First-principles data

Q: What does r2SCAN-D4/SMD//B3LYP-D4 give for the aqueous cleavage of the Si-O bond of SiF-O at a bridgehead of the cage Si(OSiH2O)3SiH (a cluster model of SiO2) by HF with H3O⁺ (3 further explicit waters, etchant at 1 mol/L, its parts already together, associative path) (remark: this method missed its lab check; in ωB97M-V/SMD it lies below a neighboring minimum, so is no barrier from that side)?
A: The Gibbs free energy of the second transition state (H transfer) relative to the separated reactants at 25 °C is 45.5 kJ mol⁻¹ and the TS3 free energy vs. free reactants (Si-O bond rupture, 25 °C) is 51.1 kJ mol⁻¹.

Q: What does ωB97M-V/C-PCM//B3LYP-D4 give for the aqueous Si(GeH3)2(OH)-GeH3 + NH2O⁻ reaction (Si–Ge cleavage, SiGe cluster model) (3 further explicit waters, etchant at 1 mol/L, associative path) (remark: this method missed its lab check; the vibrations don't confirm a saddle)?
A: The ΔG of TS2 vs. separated reactants (Si–Ge cleavage, 25 °C) is -20.0 kJ mol⁻¹.

Task: estimate the PBE0-D3(BJ)/SMD//B3LYP-D4 result for the aqueous cleavage of the Si-Br bond of Si(SiH3)3-Br (a cluster model of silicon after a halogen's etch) by F⁻ (1 further explicit water, etchant at 1 mol/L, associative path) (remark: this method missed its lab check; no saddle was found, so a constrained structure stands in for it; with so few waters the separated reactants lie too high, so the etchant seems too reactive).
Answer: ΔG of TS2 vs. separated reactants (Si–Br cleavage, 25 °C) -65.0 kJ mol⁻¹

Q: What does PBE0-D3(BJ)/SMD//B3LYP-D4 give for the cleavage of the Ge-H bond of Ge(SiH3)3-H (a cluster model of SiGe) by OH⁻ with N(CH3)4⁺ in aqueous solution (3 further explicit waters, etchant at 1 mol/L, its parts already together, direct path with no adduct) (remark: this method missed its lab check; in ωB97M-V/SMD it lies below a neighboring minimum, so is no barrier from that side)?
A: The Gibbs free energy of the second transition state (H transfer) relative to the separated reactants at 25 °C is 108.4 kJ mol⁻¹.

Task: estimate the ωB97M-V/SMD//B3LYP-D4 result for the aqueous cleavage of the In-O bond of In(OH)2(H2O)-OGa(OH)2(H2O) (a cluster model of an oxide of In, Ga, Zn or Sn, such as IGZO or ITO) by HF with H3O⁺ (3 further explicit waters, etchant at 1 mol/L, its parts already together, a path on which the metal first binds the new group) (remark: this method missed its lab check; includes the metal's uptake of water; the metal may hold too few waters; forms with a further bridge, which can be much lower, were left out).
Answer: ΔG of TS2 vs. separated reactants (In–O cleavage, 25 °C) -85.3 kJ mol⁻¹

Q: What does ωB97M-V/C-PCM//B3LYP-D4 give for the aqueous cleavage of the Si-N bond of Si(OSiH3)3-NHSiH3 (a cluster model of silicon oxynitride) by HO2⁻ (keeping its O-O bond) (3 further explicit waters, etchant at 1 mol/L, associative path) (remark: this method missed its lab check; in ωB97M-V/SMD it lies below a neighboring minimum, so is no barrier from that side)?
A: The Gibbs free energy of the second transition state (H transfer) relative to the separated reactants at 25 °C is 26.6 kJ mol⁻¹ and the TS3 free energy vs. free reactants (Si-N bond rupture, 25 °C) is 29.9 kJ mol⁻¹.

Task: estimate the PBE0-D3(BJ)/SMD//B3LYP-D4 result for the aqueous oxidation of the Ge-Si bond of Ge(OH)F2-SiH3 (a cluster model of SiGe) by HO2⁻ (3 further explicit waters, etchant at 1 mol/L, multistep oxidation) (remark: this method missed its lab check; no saddle was found, so a constrained structure stands in for it).
Answer: Gibbs energy of the second transition state relative to the separated reactants (Si-O forms, Ge-Si breaks and Ge-O breaks, 25 °C) 11.4 kJ/mol

Q: What does ωB97M-V/C-PCM//B3LYP-D4 give for acid hydrolysis of the Si–O bond in SiF3-OSn(OH)3 (tin silicate cluster model) with H3O⁺ in aqueous solution (3 further explicit waters, etchant at 1 mol/L, associative path) (remark: this method missed its lab check; a structure keeps a stray imaginary mode; includes the metal's uptake of water; the metal may hold too few waters; forms with a further bridge, which can be much lower, were left out)?
A: The Gibbs free energy of TS2 (2 H transfers) relative to the separated reactants at 25 °C is 14.3 kJ mol⁻¹.

Task: estimate the DLPNO-CCSD(T)/CBS//B3LYP-D4 plus ωB97M-V/SMD solvation result for the aqueous oxidation of the Si-Si bond of SiF3-SiH3 (a cluster model of silicon) by H2O2 with F⁻ (3 further explicit waters, etchant at 1 mol/L, its parts already together, multistep oxidation) (remark: this method missed its lab check; in ωB97M-V/SMD it lies below a neighboring minimum, so is no barrier from that side).
Answer: ΔG(TS2) vs. separated reactants (Si–O formation, 2 H transfers, 25 °C) 32.9 kJ mol⁻¹

Q: What does ωB97M-V/SMD//B3LYP-D4 give for OH⁻-mediated Si–Si scission of SiH3-SiH3 (a cluster representing silicon) in aqueous medium (no further explicit waters, etchant at 1 mol/L, associative path) (remark: this method missed its lab check; no saddle was found, so a constrained structure stands in for it; in ωB97M-V/SMD it lies below a neighboring minimum, so is no barrier from that side; with so few waters the separated reactants lie too high, so the etchant seems too reactive)?
A: The G_rel of the second TS (Si–Si bond rupture, 25 °C, zero at the isolated reactants) is -18.9 kJ mol⁻¹.

Q: What does PBE0-D3(BJ)/SMD//B3LYP-D4 give for neutral Ga–P bond hydrolysis in Ga(OH)2(H2O)–PH2 (GaP cluster model) in water (1 further explicit water, in pure water, hydrolysis) (remark: this method missed its lab check; in ωB97M-V/SMD it lies below a neighboring minimum, so is no barrier from that side; includes the metal's uptake of water; the metal may hold too few waters)?
A: The ΔG of TS2 vs. separated reactants (Ga–P cleavage, 25 °C) is 18.4 kJ mol⁻¹.

Q: What does ωB97M-V/SMD//B3LYP-D4 give for the aqueous cleavage of the Ga-O bond of GaCl2(H2O)-OGa(OH)2(H2O) (a cluster model of Ga2O3) by HF with H3O⁺ (3 further explicit waters, etchant at 1 mol/L, its parts already together, a path on which the metal first binds the new group) (remark: this method missed its lab check; no saddle was found, so a constrained structure stands in for it; includes the metal's uptake of water; the metal may hold too few waters; forms with a further bridge, which can be much lower, were left out)?
A: The ΔG of TS2 vs. separated reactants (Ga–O cleavage, 25 °C) is -32.8 kJ mol⁻¹.

Q: What does PBE0-D3(BJ)/SMD//B3LYP-D4 give for the oxidation of the Si-Si bond of Si(OH)2-Si by H2O2 with HCl in water, on an edge of a ten-atom silicon cage capped with H as on a (100) face (cluster model) (3 further explicit waters, etchant at 1 mol/L, its parts already together, multistep oxidation) (remark: this method missed its lab check; in ωB97M-V/SMD it lies below a neighboring minimum, so is no barrier from that side)?
A: The Gibbs free energy of the second transition state (H transfer) relative to the separated reactants at 25 °C is 58.0 kJ mol⁻¹.

Task: estimate the LC-ωPBE-D3(BJ)/SMD//B3LYP-D4 result for neutral In–As bond hydrolysis in In(OH)2(H2O)–AsH2 (InAs cluster model) in water (4 further explicit waters, in pure water, hydrolysis) (remark: this method missed its lab check; in ωB97M-V/SMD it lies below a neighboring minimum, so is no barrier from that side; includes the metal's uptake of water; the metal may hold too few waters).
Answer: ΔG of TS2 vs. separated reactants (In–As cleavage, 25 °C) 34.6 kJ mol⁻¹

Q: What does r2SCAN-D4/SMD//B3LYP-D4 give for Si–N bond hydrolysis of the Si₃N₄ cluster model Si(OH)3–N(SiH3)2 in water, assisted by CH₃COOH (3 further explicit waters, etchant at 1 mol/L, associative path) (remark: this method missed its lab check; in ωB97M-V/SMD it lies below a neighboring minimum, so is no barrier from that side)?
A: The ΔG(separated reactants → TS2) for Si–N bond cleavage with transfer of hydrogen at 25 °C is 39.3 kJ mol⁻¹.

Task: estimate the LC-ωPBE-D3(BJ)/SMD//B3LYP-D4 result for Ge–Si bond scission in Ge(OH)3-SiH3, a molecular model of SiGe, via acidic hydrolysis with H3O⁺ in water (3 further explicit waters, etchant at 1 mol/L, dissociative path) (remark: this method missed its lab check; no saddle was found, so a constrained structure stands in for it; probably too high, as the hydronium must stay beside the bond).
Answer: relative Gibbs energy of TS2 (Ge-O formation and H transfer, 25 °C, separated reactants = 0) 190.3 kJ mol⁻¹